Calculated properties

amorphous gallium-zinc oxide (5:1 Ga:Zn), Ga atom (bonded to 4 O; to 5 O without the defect; 3.74 Å from the defect) at an O vacancy holding two H (charge +2; as one H on metal and a hydroxyl; the missing O was bonded to 3 Ga; nearest metals Ga at 1.6 Å, Ga at 2.6 Å, Ga at 3.0 Å, Ga at 3.3 Å and Ga at 3.3 Å); DFT (r2SCAN) (remark: not checked against measurements; a learned potential made the glass; without the cell's charged background, about 0.2 eV higher per unit of positive charge; with the core hole its sign may differ); Ga 1s BE shift (initial state only) vs. mean Ga BE of the defect-free film: -0.16 eV; initial-state contribution to the Ga 1s binding energy shift, referenced to the same atom with no defect present: -0.15 eV
amorphous gallium-zinc oxide (1:2 Ga:Zn), Ga atom (bonded to 4 O; 3.19 Å from the defect) at interstitial H (charge +1; as a hydroxyl; nearest metals Zn at 2.4 Å, Zn at 2.4 Å, Zn at 2.4 Å, Ga at 2.6 Å and Zn at 2.8 Å); DFT (r2SCAN) (remark: not checked against measurements; a learned potential made the glass; includes a lasting rearrangement of the glass; without the cell's charged background, about 0.2 eV higher per unit of positive charge; with the core hole its sign may differ); Ga 1s BE shift (initial state only) vs. mean Ga BE of the defect-free film: -0.33 eV; initial-state contribution to the Ga 1s binding energy shift, referenced to the same atom with no defect present: -0.06 eV
a-InGaZnO4 (cooling rate 3 K/ps), Ga atom (bonded to 4 O; 3.96 Å from the defect) at interstitial H (charge -1; as H on metal; nearest metals Zn at 1.6 Å, Ga at 1.7 Å, Zn at 3.0 Å, Ga at 3.2 Å and In at 3.3 Å); DFT (r2SCAN) (remark: not checked against measurements; a learned potential made the glass; usually not the lowest form at this charge; without the cell's charged background, about 0.2 eV higher per unit of positive charge; with the core hole its sign may differ); Ga 1s BE shift (initial state only) vs. mean Ga BE of the defect-free film: 0.02 eV; initial-state contribution to the Ga 1s binding energy shift, referenced to the same atom with no defect present: 0.04 eV
amorphous In-Ga-Zn oxide (In:Ga:Zn = 3:2:1), Ga atom (bonded to 4 O; 3.30 Å from the defect) at interstitial H (charge -1; as a hydroxyl; nearest metals Ga at 2.6 Å, Ga at 2.6 Å, In at 2.6 Å, Ga at 2.6 Å and In at 2.7 Å); DFT (r2SCAN) (remark: not checked against measurements; a learned potential made the glass; it may ionize in a larger cell; metals trap two of the electrons, and in HSE06 such forms are almost never as stable as charge +1; without the cell's charged background, about 0.2 eV higher per unit of positive charge; with the core hole its sign may differ); Ga 1s BE shift (initial state only) vs. mean Ga BE of the defect-free film: 0.29 eV; initial-state contribution to the Ga 1s binding energy shift, referenced to the same atom with no defect present: 0.02 eV
amorphous gallium-zinc oxide (2:1 Ga:Zn), Ga atom (bonded to 4 O; 3.64 Å from the defect) at interstitial H (charge -1; as a hydroxyl; nearest metals Ga at 2.4 Å, Zn at 2.5 Å, Zn at 3.1 Å, Ga at 3.1 Å and Zn at 3.2 Å); DFT (r2SCAN) (remark: not checked against measurements; a learned potential made the glass; it may ionize in a larger cell; metals trap two of the electrons; without the cell's charged background, about 0.2 eV higher per unit of positive charge; with the core hole its sign may differ); Ga 1s BE shift (initial state only) vs. mean Ga BE of the defect-free film: -0.43 eV; initial-state contribution to the Ga 1s binding energy shift, referenced to the same atom with no defect present: -0.36 eV
amorphous multicomponent oxide with In, Ga and Zn cations in a mole ratio of 2:3:1, Ga atom (bonded to 4 O; 3.09 Å from the defect) at interstitial H (charge -1; as H on metal; nearest metals Zn at 1.6 Å, Zn at 1.8 Å, In at 2.6 Å, Ga at 3.1 Å and Ga at 3.4 Å); DFT (r2SCAN) (remark: not checked against measurements; a learned potential made the glass; usually not the lowest form at this charge; includes a lasting rearrangement of the glass; without the cell's charged background, about 0.2 eV higher per unit of positive charge; with the core hole its sign may differ); Ga 1s BE shift (initial state only) vs. mean Ga BE of the defect-free film: -0.01 eV; initial-state contribution to the Ga 1s binding energy shift, referenced to the same atom with no defect present: -0.38 eV
amorphous multicomponent oxide with In, Ga and Zn cations in a mole ratio of 1:4:1, Ga atom (bonded to 4 O; to 5 O without the defect; 2.58 Å from the defect) at an O vacancy holding one H (charge +1; as H on metal; the missing O was bonded to 1 In and 2 Ga; nearest metals Ga at 2.1 Å, In at 2.5 Å, Ga at 2.6 Å, Ga at 3.2 Å and Ga at 3.4 Å); DFT (r2SCAN) (remark: not checked against measurements; a learned potential made the glass; without the cell's charged background, about 0.2 eV higher per unit of positive charge; with the core hole its sign may differ); Ga 1s BE shift (initial state only) vs. mean Ga BE of the defect-free film: -0.24 eV; initial-state contribution to the Ga 1s binding energy shift, referenced to the same atom with no defect present: 0.10 eV
amorphous indium-gallium oxide (1:5 In:Ga), Ga atom (bonded to 5 O; 3.92 Å from the defect) at interstitial H (charge +1; as a hydroxyl; nearest metals Ga at 2.3 Å, Ga at 2.5 Å, Ga at 2.5 Å, Ga at 2.7 Å and Ga at 3.2 Å); DFT (r2SCAN) (remark: not checked against measurements; a learned potential made the glass; without the cell's charged background, about 0.2 eV higher per unit of positive charge; with the core hole its sign may differ); Ga 1s BE shift (initial state only) vs. mean Ga BE of the defect-free film: -0.38 eV; initial-state contribution to the Ga 1s binding energy shift, referenced to the same atom with no defect present: 0.11 eV
amorphous multicomponent oxide with In, Ga and Zn cations in a mole ratio of 1:3:6, Ga atom (bonded to 4 O; 3.80 Å from the defect) at interstitial H (charge -1; as H on metal; nearest metals Zn at 1.6 Å, Zn at 1.8 Å, Zn at 2.6 Å, Ga at 2.9 Å and Ga at 3.4 Å); DFT (r2SCAN) (remark: not checked against measurements; a learned potential made the glass; usually not the lowest form at this charge; includes a lasting rearrangement of the glass; without the cell's charged background, about 0.2 eV higher per unit of positive charge; with the core hole its sign may differ); Ga 1s BE shift (initial state only) vs. mean Ga BE of the defect-free film: 0.14 eV; initial-state contribution to the Ga 1s binding energy shift, referenced to the same atom with no defect present: 0.06 eV
amorphous gallium-zinc oxide (1:5 Ga:Zn), Ga atom (bonded to 4 O; 2.88 Å from the defect) at an O vacancy holding two H (charge +2; as one H on metal and a hydroxyl; the missing O was bonded to 2 Ga and 1 Zn; nearest metals Ga at 1.7 Å, Zn at 2.0 Å, Ga at 2.9 Å, Zn at 3.0 Å and Ga at 3.3 Å); DFT (r2SCAN) (remark: not checked against measurements; a learned potential made the glass; without the cell's charged background, about 0.2 eV higher per unit of positive charge; with the core hole its sign may differ); Ga 1s BE shift (initial state only) vs. mean Ga BE of the defect-free film: 0.76 eV; initial-state contribution to the Ga 1s binding energy shift, referenced to the same atom with no defect present: 0.74 eV
amorphous indium-gallium oxide (1:1 In:Ga), Ga atom (bonded to 4 O; 3.91 Å from the defect) at an O vacancy holding one H (charge -1; as H on metal; the missing O was bonded to 4 In; nearest metals In at 2.0 Å, In at 2.1 Å, In at 2.3 Å, In at 2.4 Å and In at 3.8 Å); DFT (r2SCAN) (remark: not checked against measurements; a learned potential made the glass; it may ionize in a larger cell; metals trap two of the electrons, and in HSE06 such forms are almost never as stable as charge +1; without the cell's charged background, about 0.2 eV higher per unit of positive charge; with the core hole its sign may differ); Ga 1s BE shift (initial state only) vs. mean Ga BE of the defect-free film: -0.43 eV; initial-state contribution to the Ga 1s binding energy shift, referenced to the same atom with no defect present: -0.10 eV
amorphous multicomponent oxide with In, Ga and Zn cations in a mole ratio of 2:1:2, Ga atom (bonded to 4 O; 3.96 Å from the defect) at an O vacancy holding one H (charge -1; as H on metal; the missing O was bonded to 2 In and 2 Zn; nearest metals In at 2.0 Å, Zn at 2.0 Å, In at 2.1 Å, Zn at 2.3 Å and Ga at 3.4 Å); DFT (r2SCAN) (remark: not checked against measurements; a learned potential made the glass; it may ionize in a larger cell; metals trap two of the electrons, and in HSE06 such forms are almost never as stable as charge +1; without the cell's charged background, about 0.2 eV higher per unit of positive charge; with the core hole its sign may differ); Ga 1s BE shift (initial state only) vs. mean Ga BE of the defect-free film: -0.06 eV; initial-state contribution to the Ga 1s binding energy shift, referenced to the same atom with no defect present: -0.03 eV
amorphous gallium-zinc oxide (1:1 Ga:Zn), Ga atom (bonded to 5 O; to 4 O without the defect; 2.78 Å from the defect) at interstitial H (charge +1; as a hydroxyl; nearest metals Zn at 2.2 Å, Zn at 2.5 Å, Ga at 2.7 Å, Zn at 2.7 Å and Ga at 2.8 Å); DFT (r2SCAN) (remark: not checked against measurements; a learned potential made the glass; includes a lasting rearrangement of the glass; without the cell's charged background, about 0.2 eV higher per unit of positive charge; with the core hole its sign may differ); Ga 1s BE shift (initial state only) vs. mean Ga BE of the defect-free film: 0.30 eV; initial-state contribution to the Ga 1s binding energy shift, referenced to the same atom with no defect present: -0.08 eV
amorphous In-Ga-Zn oxide (In:Ga:Zn = 1:3:2), Ga atom (bonded to 4 O; 3.65 Å from the defect) at an O vacancy (charge 0; the missing O was bonded to 2 In and 2 Zn; nearest metals Zn at 1.4 Å, In at 1.8 Å, Zn at 2.3 Å, In at 3.1 Å and Zn at 3.2 Å); DFT (r2SCAN) (remark: not checked against measurements; a learned potential made the glass; with the core hole its sign may differ); Ga 1s BE shift (initial state only) vs. mean Ga BE of the defect-free film: 0.20 eV; initial-state contribution to the Ga 1s binding energy shift, referenced to the same atom with no defect present: 0.31 eV
amorphous multicomponent oxide with In, Ga and Zn cations in a mole ratio of 1:1:2, Ga atom (bonded to 4 O; 3.73 Å from the defect) at an O vacancy with one H 3.7 Å away (charge -1; as H on metal; the missing O was bonded to 2 Ga and 1 Zn; the metals nearest to the vacant site are Zn at 1.4 Å, In at 1.9 Å, Zn at 2.3 Å, Ga at 3.0 Å and Zn at 3.3 Å); DFT (r2SCAN) (remark: not checked against measurements; a learned potential made the glass; metals trap two of the electrons, and in HSE06 such forms are almost never as stable as charge +1; without the cell's charged background, about 0.2 eV higher per unit of positive charge; with the core hole its sign may differ); Ga 1s BE shift (initial state only) vs. mean Ga BE of the defect-free film: 0.11 eV; initial-state contribution to the Ga 1s binding energy shift, referenced to the same atom with no defect present: -0.18 eV
Ga2O3 in the amorphous phase, Ga atom (bonded to 4 O; 3.96 Å from the defect) at an O vacancy with one H 2.4 Å away (charge -1; as H on metal; the missing O was bonded to 4 Ga; the metals nearest to the vacant site are Ga at 1.2 Å, Ga at 1.5 Å, Ga at 3.2 Å, Ga at 3.4 Å and Ga at 3.4 Å); DFT (r2SCAN) (remark: not checked against measurements; a learned potential made the glass; metals trap two of the electrons; without the cell's charged background, about 0.2 eV higher per unit of positive charge; with the core hole its sign may differ); Ga 1s BE shift (initial state only) vs. mean Ga BE of the defect-free film: 0.10 eV; initial-state contribution to the Ga 1s binding energy shift, referenced to the same atom with no defect present: -0.07 eV
amorphous In-Ga-Zn oxide (In:Ga:Zn = 2:1:3), Ga atom (bonded to 4 O; to 5 O without the defect; 2.41 Å from the defect) at an O vacancy (charge +2; the missing O was bonded to 1 In, 1 Ga and 2 Zn; nearest metals Zn at 2.1 Å, Zn at 2.3 Å, In at 2.4 Å, Ga at 2.4 Å and Zn at 3.3 Å); DFT (r2SCAN) (remark: not checked against measurements; a learned potential made the glass; without the cell's charged background, about 0.2 eV higher per unit of positive charge; with the core hole its sign may differ); Ga 1s BE shift (initial state only) vs. mean Ga BE of the defect-free film: 0.53 eV; initial-state contribution to the Ga 1s binding energy shift, referenced to the same atom with no defect present: 0.47 eV
amorphous indium-gallium oxide (1:2 In:Ga), Ga atom (bonded to 5 O; 3.68 Å from the defect) at an O vacancy (charge 0; the missing O was bonded to 1 In and 2 Ga; nearest metals Ga at 1.5 Å, In at 1.5 Å, Ga at 2.5 Å, Ga at 3.3 Å and In at 3.4 Å); DFT (r2SCAN) (remark: not checked against measurements; a learned potential made the glass; with the core hole its sign may differ); Ga 1s BE shift (initial state only) vs. mean Ga BE of the defect-free film: 0.58 eV; initial-state contribution to the Ga 1s binding energy shift, referenced to the same atom with no defect present: 0.39 eV
amorphous multicomponent oxide with In, Ga and Zn cations in a mole ratio of 2:1:1, Ga atom (neighbours O at 1.81, 1.85, 1.87 and 1.91 Å; nearest metal In at 3.02 Å), pristine, quenched model 8; DFT (r2SCAN) (remark: not checked against measurements; a learned potential made the glass); Ga 1s BE shift (initial state only) vs. mean Ga BE of the defect-free film: 0.12 eV
amorphous multicomponent oxide with In, Ga and Zn cations in a mole ratio of 1:2:1, Ga atom (bonded to 4 O; 3.22 Å from the defect) at an O vacancy (charge +2; the missing O was bonded to 1 In, 1 Ga and 1 Zn; nearest metals Zn at 2.4 Å, Ga at 2.8 Å, In at 2.9 Å, Ga at 3.1 Å and Ga at 3.2 Å); DFT (r2SCAN) (remark: not checked against measurements; a learned potential made the glass; without the cell's charged background, about 0.2 eV higher per unit of positive charge; with the core hole its sign may differ); Ga 1s BE shift (initial state only) vs. mean Ga BE of the defect-free film: 0.12 eV; initial-state contribution to the Ga 1s binding energy shift, referenced to the same atom with no defect present: 0.11 eV